DFT results

## Sc4SiSe3 (I4/mmm), spin-orbit: if heavy
r2SCAN meta-GGA results
phonon-limited resistivity at 300 K along the best direction in r2SCAN, with any correction for spin-orbit coupling: 19.18 μΩ cm
ratio of the highest to the lowest resistivity by direction in r2SCAN, with any correction for spin-orbit coupling: 1.87
phonon-limited resistivity at 77 K by Ziman's formula in r2SCAN, with any correction for spin-orbit coupling: 2.76 μΩ cm
rise of the phonon-limited resistivity with temperature at 300 K in r2SCAN, with any correction for spin-orbit coupling: 0.378 % per K
Drude lifetime of the electrons at 300 K in r2SCAN, with any correction for spin-orbit coupling: 12.6 fs
plasma energy in r2SCAN, with any correction for spin-orbit coupling: 4.13 eV

## ordered Hg₀.₅Zn₀.₅S (I4̄2d), (102)-oriented surface
r2SCAN meta-GGA results
ionization potential: 6.05 eV

## As2 Pt1 Sr2 (Immm)
r2SCAN meta-GGA results
formation energy: -1.18 eV per atom

## Pb2BiIn3S8 (C2/m), (001) surface
r2SCAN meta-GGA results
surface energy: 0.17 J/m²

## Bi1 Ni1 O21 Pb6 Si6 Tl1 (R3c), temperature: 300
Boltzmann equation in r²SCAN results
mean width of the phonons, as a share of their frequency, in r2SCAN at 300 K: 5.6 %
share of the lattice thermal conductivity that is tunnelling between modes in r2SCAN at 300 K: 59 %

## Hg1 Ir1 Ru3 Sb9 Te3 (R3), temperature: 300
Boltzmann equation in r²SCAN results
mean lattice thermal conductivity in r2SCAN at 300 K: 5.54 W/(m K)
lattice thermal conductivity in its worst direction at 300 K by the Boltzmann equation in r2SCAN: 5.46 W/(m K)
ratio of the best direction's lattice thermal conductivity to the worst's at 300 K by the Boltzmann equation in r2SCAN: 1.04
mean width of the phonons, as a share of their frequency, at 300 K by the Boltzmann equation in r2SCAN: 0.46 %
share of the lattice thermal conductivity that is tunnelling between modes at 300 K by the Boltzmann equation in r2SCAN: 1.93 %

## Al1 Li1 N4 W2 (Pnnm), carriers: holes
HSE06 with spin-orbit coupling where it matters, averaged at 300 K, over all directions results
mean hole mass in HSE06: 0.39 mₑ

## Al4 O12 Zr3 (P4/nbm), (110)-oriented surface
r2SCAN meta-GGA results
surface energy: 1.50 J/m²

## La1 Pt1 (Cmcm), (010)-oriented surface, another cut of the same face
r2SCAN meta-GGA results
surface energy: 0.87 J/m²

## YC (C2/m), (20-1) surface
r²SCAN+rVV10 results
surface energy: 0.87 J/m²

## ordered Mg₀.₁₂₅Zn₀.₈₇₅Se (F4̄3m)
r²SCANh results
remark: without LO-TO splitting
highest zone-center phonon frequency: 311 cm⁻¹

## CaGe2 (P-3m1), (01-11) surface
r2SCAN meta-GGA results
work function: 4.07 eV